Calculated properties

| compound | system | theory | remark | result |
|---|---|---|---|---|
| InGaZnO4 (R3m) with Hf on 25% of the Ga sites (3.1×10²¹ cm⁻³) | crystal with Ga and Zn in separate layers, periodic array of neutral dopants, at the undoped r2SCAN lattice, no spin-orbit coupling | LAK on r²SCAN geometries | not checked against measurements | doping-induced valence band edge shift (aligned at the host cores) -0.149 eV; fraction of spectral weight preserved at the valence band edge 95 %; Hf contribution to the valence band maximum 0.7 %; doping-induced conduction band edge shift (aligned at the host cores) 0.060 eV; remaining spectral weight at the bottom of the conduction band 95 %; Hf-projected weight of the conduction-band edge 2.5 % |
| InP (F-43m) with Te on 6.25% of the P sites (1.2×10²¹ cm⁻³) | periodic array of neutral dopants, at the undoped r2SCAN+rVV10 lattice, no spin-orbit coupling | r²SCAN | not checked against measurements | doping-induced valence band edge shift (aligned at the host cores) -0.074 eV; fraction of spectral weight preserved at the valence band edge 99 %; Te contribution to the valence band maximum 6.0 %; doping-induced conduction band edge shift (aligned at the host cores) -0.047 eV; remaining spectral weight at the bottom of the conduction band 94 %; Te-projected weight of the conduction-band edge 1.3 % |
| P-substituted 2H-MoS2 (P63/mmc, 6.25% of the S sublattice, 2.3×10²¹ dopants/cm³) | layered bulk, periodic dopants (q = 0), undoped r2SCAN+rVV10 cell, w/o SOC | TASK on r²SCAN+rVV10 geometries | not checked against measurements | doping-induced valence band edge shift (aligned at the host cores) 0.333 eV; fraction of spectral weight preserved at the valence band edge 81 %; P contribution to the valence band maximum 12 %; doping-induced conduction band edge shift (aligned at the host cores) 0.039 eV; remaining spectral weight at the bottom of the conduction band 90 %; P-projected weight of the conduction-band edge 0.5 % |
| Si-doped GaN (P63mc, 1.39% of Ga sites substituted, 6.1×10²⁰ cm⁻³) | periodic dopants in charge state q = 0, undoped lattice parameters from r2SCAN, w/o SOC | TASK on r²SCAN geometries | not checked against measurements | doping-induced valence band edge shift (aligned at the host cores) -0.036 eV; fraction of spectral weight preserved at the valence band edge 98 %; Si contribution to the valence band maximum 0.1 %; doping-induced conduction band edge shift (aligned at the host cores) -0.047 eV; remaining spectral weight at the bottom of the conduction band 100 %; Si-projected weight of the conduction-band edge 0.4 % |
| F-43m InAs host with silicon incorporated at 1.56% of the arsenic lattice positions (2.8×10²⁰ cm⁻³) | periodic dopant array, charge state q = 0, cell fixed to the undoped r2SCAN+rVV10 lattice, no SOC | TASK on r²SCAN geometries | not checked against measurements | doping-induced valence band edge shift (aligned at the host cores) 0.065 eV; fraction of spectral weight preserved at the valence band edge 94 %; Si contribution to the valence band maximum 3.0 %; doping-induced conduction band edge shift (aligned at the host cores) 0.052 eV; remaining spectral weight at the bottom of the conduction band 99 %; Si-projected weight of the conduction-band edge 0.6 % |
| InAs (F-43m) with Bi on 6.25% of the As sites (1.1×10²¹ cm⁻³) | periodic array of neutral dopants, at the undoped r2SCAN+rVV10 lattice, no spin-orbit coupling | LAK on r²SCAN geometries | not checked against measurements | doping-induced valence band edge shift (aligned at the host cores) 0.138 eV; fraction of spectral weight preserved at the valence band edge 91 %; Bi contribution to the valence band maximum 12 %; doping-induced conduction band edge shift (aligned at the host cores) 0.036 eV; remaining spectral weight at the bottom of the conduction band 98 %; Bi-projected weight of the conduction-band edge 2.5 % |
| Si (Fd-3m) with C on 1.56% of the Si sites (7.7×10²⁰ cm⁻³) | periodic array of neutral dopants, at the undoped r2SCAN lattice, no spin-orbit coupling | TASK on r²SCAN geometries | not checked against measurements | doping-induced valence band edge shift (aligned at the host cores) 0.000 eV; fraction of spectral weight preserved at the valence band edge 96 %; C contribution to the valence band maximum 1.5 %; doping-induced conduction band edge shift (aligned at the host cores) -0.008 eV; remaining spectral weight at the bottom of the conduction band 90 %; C-projected weight of the conduction-band edge 2.4 % |
| ZnO (hexagonal, P63mc) with 2.78% Cd occupancy on the Zn site (1.2×10²¹ cm⁻³) | periodic dopants in charge state q = 0, undoped lattice parameters from r2SCAN, w/o SOC | r²SCAN | not checked against measurements | doping-induced valence band edge shift (aligned at the host cores) 0.020 eV; fraction of spectral weight preserved at the valence band edge 97 %; Cd contribution to the valence band maximum 0.8 %; doping-induced conduction band edge shift (aligned at the host cores) -0.029 eV; remaining spectral weight at the bottom of the conduction band 100 %; Cd-projected weight of the conduction-band edge 3.2 % |
| ZnO (hexagonal, P63mc) with 6.25% Ge occupancy on the Zn site (2.6×10²¹ cm⁻³) | periodic dopants in charge state q = 0, undoped lattice parameters from r2SCAN, w/o SOC | LAK on r²SCAN geometries | not checked against measurements | doping-induced valence band edge shift (aligned at the host cores) 0.153 eV; fraction of spectral weight preserved at the valence band edge 63 %; Ge contribution to the valence band maximum 0.0 % |
| F-43m SiGe host with carbon incorporated at 3.12% of the germanium lattice positions (7.3×10²⁰ cm⁻³) | ordered alloy, periodically repeated neutral dopants, lattice constants fixed at the undoped r2SCAN values, no SOC | LAK on r²SCAN geometries | not checked against measurements | doping-induced valence band edge shift (aligned at the host cores) -0.010 eV; fraction of spectral weight preserved at the valence band edge 96 %; C contribution to the valence band maximum 1.1 %; doping-induced conduction band edge shift (aligned at the host cores) -0.044 eV; remaining spectral weight at the bottom of the conduction band 86 %; C-projected weight of the conduction-band edge 2.1 % |
| β-Ga2O3 (space group C2/m) doped with 3.2×10²¹ cm⁻³ Nb (8.33% substitution on the Ga sublattice) | charge-neutral periodic doping, site bonded to 6 oxygen atoms, cell fixed to the undoped r2SCAN lattice, dopant site symmetry m, no spin-orbit interaction | LAK on r²SCAN geometries | not checked against measurements; dopant states pin the Fermi level, so the carrier count is an estimate | doping-induced valence band edge shift (aligned at the host cores) -0.087 eV; fraction of spectral weight preserved at the valence band edge 96 %; Nb contribution to the valence band maximum 0.2 %; minority-minus-majority spin splitting of the valence band maximum (VBM) 0.016 eV; doping-induced conduction band edge shift (aligned at the host cores) 0.275 eV; remaining spectral weight at the bottom of the conduction band 69 % |
| R3m-phase InGaZnO4 doped on the In site at Tl/(Tl + In) = 25 at.% (3.1×10²¹ Tl atoms/cm³) | layered Ga/Zn ordering, periodically repeated neutral impurities, r2SCAN lattice of the pure host crystal, spin-orbit coupling not included | HSE06 on r²SCAN geometries | not checked against measurements | doping-induced valence band edge shift (aligned at the host cores) 0.016 eV; fraction of spectral weight preserved at the valence band edge 94 %; Tl contribution to the valence band maximum 1.3 %; doping-induced conduction band edge shift (aligned at the host cores) -0.267 eV; remaining spectral weight at the bottom of the conduction band 96 %; Tl-projected weight of the conduction-band edge 16 % |
| Ge (Fd-3m) with Si on 3.12% of the Ge sites (1.4×10²¹ cm⁻³) | periodic array of neutral dopants, at the undoped r2SCAN lattice, no spin-orbit coupling, conduction band edge taken at L | r²SCAN | not checked against measurements | doping-induced valence band edge shift (aligned at the host cores) -0.019 eV; fraction of spectral weight preserved at the valence band edge 100 %; Si contribution to the valence band maximum 1.9 %; doping-induced conduction band edge shift (aligned at the host cores) 0.007 eV; remaining spectral weight at the bottom of the conduction band 99 %; Si-projected weight of the conduction-band edge 2.6 % |
| F-43m GaAs host with germanium incorporated at 3.7% of the arsenic lattice positions (8.1×10²⁰ cm⁻³) | periodic dopants in charge state q = 0, undoped lattice parameters from r2SCAN, w/o SOC | HSE06 on r²SCAN geometries | not checked against measurements | doping-induced valence band edge shift (aligned at the host cores) 0.196 eV; fraction of spectral weight preserved at the valence band edge 90 %; Ge contribution to the valence band maximum 8.8 %; doping-induced conduction band edge shift (aligned at the host cores) 0.075 eV; remaining spectral weight at the bottom of the conduction band 96 %; Ge-projected weight of the conduction-band edge 0.8 % |
| 2H-MoTe2 (space group P63/mmc) with Re replacing 4.17% of the Mo atoms (5.4×10²⁰ cm⁻³) | bulk layered crystal, periodic array of neutral dopants, at the undoped r2SCAN+rVV10 lattice, site symmetry mm2, no spin-orbit coupling | LAK on r²SCAN+rVV10 geometries | not checked against measurements; another form is close in energy, and other methods may prefer it | doping-induced valence band edge shift (aligned at the host cores) -0.028 eV; fraction of spectral weight preserved at the valence band edge 95 %; Re contribution to the valence band maximum 3.5 %; minority-minus-majority spin splitting of the valence band maximum (VBM) 0.042 eV; doping-induced conduction band edge shift (aligned at the host cores) -0.016 eV; remaining spectral weight at the bottom of the conduction band 89 % |
| ZnO (hexagonal, P63mc) with 2.78% Ge occupancy on the Zn site (1.2×10²¹ cm⁻³) | periodic dopants in charge state q = 0, undoped lattice parameters from r2SCAN, w/o SOC | LAK on r²SCAN geometries | not checked against measurements | doping-induced valence band edge shift (aligned at the host cores) -0.018 eV; fraction of spectral weight preserved at the valence band edge 86 %; Ge contribution to the valence band maximum 0.0 %; doping-induced conduction band edge shift (aligned at the host cores) -0.196 eV; remaining spectral weight at the bottom of the conduction band 95 %; Ge-projected weight of the conduction-band edge 3.9 % |
| 2H-WS2 (space group P63/mmc) with P replacing 2.08% of the S atoms (7.7×10²⁰ cm⁻³) | layered bulk, periodic dopants (q = 0), undoped r2SCAN+rVV10 cell, w/o SOC | LAK on r²SCAN+rVV10 geometries | not checked against measurements | doping-induced valence band edge shift (aligned at the host cores) 0.106 eV; fraction of spectral weight preserved at the valence band edge 95 %; P contribution to the valence band maximum 3.3 %; doping-induced conduction band edge shift (aligned at the host cores) 0.029 eV; remaining spectral weight at the bottom of the conduction band 98 %; P-projected weight of the conduction-band edge 0.2 % |
| SnO2 (P42/mnm) heavily doped with Ta to 1.7×10²¹ cm⁻³ (6.25% substitution of Sn) | periodic dopants in charge state q = 0, undoped lattice parameters from r2SCAN, w/o SOC | HSE06 on r²SCAN geometries | not checked against measurements | doping-induced valence band edge shift (aligned at the host cores) -0.056 eV; fraction of spectral weight preserved at the valence band edge 99 %; Ta contribution to the valence band maximum 0.0 %; doping-induced conduction band edge shift (aligned at the host cores) -0.027 eV; remaining spectral weight at the bottom of the conduction band 96 %; Ta-projected weight of the conduction-band edge 1.6 % |
| Ta-doped SnO2 (P42/mnm, 3.12% of Sn sites substituted, 8.6×10²⁰ cm⁻³) | periodic dopants in charge state q = 0, undoped lattice parameters from r2SCAN, w/o SOC | r²SCAN | not checked against measurements | doping-induced valence band edge shift (aligned at the host cores) -0.034 eV; fraction of spectral weight preserved at the valence band edge 98 %; Ta contribution to the valence band maximum 0.0 %; doping-induced conduction band edge shift (aligned at the host cores) 0.052 eV; remaining spectral weight at the bottom of the conduction band 98 %; Ta-projected weight of the conduction-band edge 0.9 % |
| 4H-SiC:N (P63mc, [N] = 1.3×10²¹ cm⁻³, 2.78% of C sites) | periodically repeated neutral dopants, h site coordinated by 4 Si, r2SCAN lattice constants of the pristine host, site symmetry 3m, no SOC | HSE06 on r²SCAN geometries | not checked against measurements; another form is close in energy, and other methods may prefer it | doping-induced valence band edge shift (aligned at the host cores) -0.055 eV; fraction of spectral weight preserved at the valence band edge 96 %; N contribution to the valence band maximum 0.7 %; doping-induced conduction band edge shift (aligned at the host cores) -0.058 eV; remaining spectral weight at the bottom of the conduction band 100 %; N-projected weight of the conduction-band edge 1.1 % |
| crystalline silicon (Fd-3m) with 7.7×10²⁰ cm⁻³ of arsenic impurities occupying 1.56% of the lattice sites | periodic dopants in charge state q = 0, undoped lattice parameters from r2SCAN, w/o SOC | TASK on r²SCAN geometries | not checked against measurements | doping-induced valence band edge shift (aligned at the host cores) -0.057 eV; fraction of spectral weight preserved at the valence band edge 99 %; As contribution to the valence band maximum 1.6 %; doping-induced conduction band edge shift (aligned at the host cores) -0.082 eV; remaining spectral weight at the bottom of the conduction band 91 %; As-projected weight of the conduction-band edge 4.5 % |
| P-substituted Si3Ge (P-4m2 host, 2.08% P occupancy of the Ge sites, 2.5×10²⁰ dopants per cm³) | ordered alloy, periodically repeated neutral dopants, lattice constants fixed at the undoped r2SCAN values, no SOC | TASK on r²SCAN geometries | not checked against measurements | doping-induced valence band edge shift (aligned at the host cores) -0.017 eV; fraction of spectral weight preserved at the valence band edge 98 %; P contribution to the valence band maximum 0.3 %; doping-induced conduction band edge shift (aligned at the host cores) -0.048 eV; remaining spectral weight at the bottom of the conduction band 99 %; P-projected weight of the conduction-band edge 1.8 % |
| Ga-doped 3C-SiC (F-43m, 4.5×10²⁰ cm⁻³, 0.926% of Si sites substituted) | periodic dopants in charge state q = 0, undoped lattice parameters from r2SCAN, w/o SOC | LAK on r²SCAN geometries | not checked against measurements | doping-induced valence band edge shift (aligned at the host cores) 0.078 eV; fraction of spectral weight preserved at the valence band edge 82 %; Ga contribution to the valence band maximum 3.5 %; doping-induced conduction band edge shift (aligned at the host cores) 0.031 eV; remaining spectral weight at the bottom of the conduction band 99 %; Ga-projected weight of the conduction-band edge 0.5 % |
| 2H-MoS2 (space group P63/mmc) with Ta replacing 4.17% of the Mo atoms (7.7×10²⁰ cm⁻³) | layered bulk, periodic dopants (q = 0), undoped r2SCAN+rVV10 cell, w/o SOC | LAK on r²SCAN+rVV10 geometries | not checked against measurements | doping-induced valence band edge shift (aligned at the host cores) 0.078 eV; fraction of spectral weight preserved at the valence band edge 96 %; Ta contribution to the valence band maximum 2.2 %; doping-induced conduction band edge shift (aligned at the host cores) 0.034 eV; remaining spectral weight at the bottom of the conduction band 96 %; Ta-projected weight of the conduction-band edge 0.3 % |